crystal; space group; theory; ΔH_f [eV per atom]
AgInI2; I4/mcm; r²SCAN+rVV10; -0.4
CdSnBr4; C2/m, monoclinic; r²SCAN+rVV10; -0.9
BaSr2La2YTe6; R-3m, rhombohedral; r²SCAN+rVV10; -1.9
CaYSi2Te6; P-1; r²SCAN+rVV10; -0.8
Cs2Cu2MgZnTe4; C222, orthorhombic; HSEsol; -0.8
InNHCl; P-3m1, trigonal; HSE06+D3; -0.6
Cu16AuB15S32; P-4, tetragonal; r²SCANh; -0.4
Sr(HF2)2; Fddd, orthorhombic; DFT (r2SCAN); -2.8
Li4YbZn; P-6m2, hexagonal; DFT (r2SCAN); 0.0
Hf2TiAu2C2; R-3m, rhombohedral; DFT (r2SCAN); -0.8
Ge2NbOF7; P21, monoclinic; r²SCAN+rVV10; -2.7
La6AgSb5; I4/mmm, tetragonal; DFT (r2SCAN); -1.2
Y3NTe3; P21/c, monoclinic; r²SCAN+rVV10; -1.8
Mg3Ge3V2O12; C2/m, monoclinic; r²SCAN+U; -2.4
Hf2Ge2SbTe; P4mm, tetragonal; DFT (r2SCAN); -0.6
Zn2Al2Se5; P21; DFT (r2SCAN); -0.9